First-principles data

HSEsol run on Bi5SbTe9, 2D sheet, biaxial strain ε∥ = -1% finished: calculated band gap = 1.33 eV
WC run on HfTa2NbN4 in Cmmm, at 3 GPa finished: calculated band gap = 0.00 eV